Cs2TcF6 (space group P-3m1), neutral F interstitial, 27-atom cell, from the pure elements by SCAN (remark: doubtful: it includes the strain energy of another functional's geometry) => defect formation enthalpy ΔHf -2.29 eV
LaIrAl6 (space group P4/mmm), neutral Ir vacancy, 32-atom cell, from the pure elements by PBEsol => defect formation enthalpy ΔHf 3.35 eV
tetragonal InZr3 (space group I4/mmm), In_Zr^{0} defect (site 1 of 2), 36-atom cell, Zr-rich by BEEF-vdW (remark: doubtful: it includes the strain energy of another functional's geometry) => defect formation enthalpy ΔHf 0.85 eV
trigonal BiSeSn (space group P3m1), V_Bi^{0} defect (next to 3 Bi and 3 Se), 24-atom cell, from the pure elements by BEEF-vdW (remark: doubtful: it includes the strain energy of another functional's geometry) => defect formation enthalpy ΔHf 0.77 eV